Cd4PdSr in P-6m2 / HSE06 hybrid DFT / V/N 24.0 Å3/atom
Pd3V in Pm-3m, uniaxial [111] strain of +0.75% / HISS (remark: not the ground state) / calculated band gap 0.00 eV
ScZr3 in P4/mmm / DFT (PBEsol) / elastic stiffness constant C13 71.54 GPa / elastic stiffness constant C33 98.32 GPa / elastic stiffness constant C44 43.93 GPa / directionally averaged bare plasma frequency 4.238 eV / intraband plasma frequency ωp (E ∥ ab) 4.366 eV / unscreened plasma frequency along c 3.971 eV
CoMn in Pmma, -0.5% equibiaxial strain in (001) / DFT (PBEsol) / N(E) within ~0.2 eV of EF 0.942 states/eV per atom / average Fermi velocity 2.865 10⁵ m/s / strain energy per atom 0.965 meV atom⁻¹ / mean in-plane stress σ∥ (positive = tensile) -3.375 GPa
CLu3 in Immm / PET-OMat-S (machine-learned potential) / K0 61 GPa
SrCaSe6 in P-4 / HSE06 hybrid DFT / calculated minimum direct energy gap 2.083 eV
MgLa3O in Pm-3m / WC (remark: without LO-TO splitting) / top zone-centre optical mode 343 cm-1
HfNbWAl9 in Fmm2 / r2SCAN meta-GGA (remark: doubtful) / λep 0.096 / mean free path of electrons at 300 K 21.68 nm
MgZr3 in P-6m2 / DFT (PBEsol) / V/N 22.3 Å3/atom
Al3Mg2Rh in R-3m / DFT (PBEsol) / elastic stiffness constant C33 223.5 GPa / elastic stiffness constant C44 69.67 GPa / Voigt-Reuss-Hill Poisson ratio ν_VRH 0.234 / longitudinal sound speed in the polycrystalline material 6.854 km s⁻¹ / shear sound speed (polycrystalline) 4.041 km s⁻¹ / Debye temperature from elastic constants 522.6 K
ordered CuSnAs1.5Sb0.5 in C2 / MACE-MPA-0 (machine-learned potential) / frequency of the lowest Γ-point optical mode (negative values denote imaginary frequencies) 57.97 cm-1
Cd3Hg2Zn2Te7 in R3m / PET-OMat-S (machine-learned potential) / frequency of the lowest Γ-point optical mode (negative values denote imaginary frequencies) 15.66 cm-1 / isotropic average of the lattice thermal conductivity tensor at 300 K 1.500 W/m·K / lattice thermal conductivity perpendicular to the c axis at 300 K 1.548 W/m·K / lattice thermal conductivity κL along c at 300 K 1.404 W/m·K / mean phonon thermal conductivity κph at 300 K, excluding phonon-isotope scattering 1.511 W/m·K
AsBa4O14Sb3 in C2/m / SevenNet-l3i5 (machine-learned potential) / Hill shear modulus 69.56 GPa / Young's modulus (Voigt–Reuss–Hill average) 174.8 GPa / highest zone-center phonon frequency of the computed cell 711.1 cm-1 / Voigt-Reuss-Hill Poisson ratio ν_VRH 0.256 / longitudinal sound speed in the polycrystalline material 5.890 km s⁻¹ / shear sound speed (polycrystalline) 3.372 km s⁻¹
C6Ge5W in C222, at the lattice parameters of WSi5C6 / MGGAC / N(E) within ~0.4 eV of EF 0.337 states/eV per atom
Al2Hf2Mo3Ta in C2 / HSE06 hybrid DFT / calculated band gap 0.00 eV
SSeTeZn3 in Imm2 / DFT (PBEsol) / calculated band gap 1.05 eV
Ba2BrInO3 in P4/nmm / evGW@r2SCAN / calculated band gap 3.65 eV
CMg2NV4 in P-3m1 / optB86b-vdW / heat of formation -0.47 eV/atom
Fe2Mn in Cmcm, +2.4% equibiaxial strain in (100) / HSE06 hybrid DFT / N(E) within ~0.2 eV of EF 0.766 states/eV per atom / strain energy per atom 23.39 meV atom⁻¹ / mean in-plane stress σ∥ (positive = tensile) 14.90 GPa
Ag2Ti in P4/nmm / r2SCAN meta-GGA / cell length a 2.933 Å / lattice parameter c 11.98 Å / volumetric mass density 8.496 g cm⁻³ / average nearest-neighbour interatomic distance 2.856 Å / shortest Ag–X distance (X any atom) 2.881 Å
MgSe3Zn2 in Imm2 / r2SCAN meta-GGA / cell length a 4.066 Å / b 12.22 Å / lattice parameter c 5.770 Å / volumetric mass density 4.540 g cm⁻³ / average nearest-neighbour interatomic distance 2.471 Å
Bi4O4STe in Cmmm / HSE06 hybrid DFT / V/N 18.9 Å3/atom
La2ScGe2 in Immm / HSE06 hybrid DFT / heat of formation -0.87 eV/atom
LiSr2NTe in P4/mmm / r2SCAN-L (remark: doubtful: the gap is so narrow that the bands may be inverted) / mh* (harmonic average over directions) 0.931 m_0